Within vdW-DF-cx, the manganese ruthenium bismuth phosphide MnRuBi3P (Pm) (remark: not the ground state; doubtful: it includes the strain energy of another functional's geometry) is found to have an energy of mixing from MnRuP4 and MnRuBi4 in the P2/m structure of 114.3 meV/atom.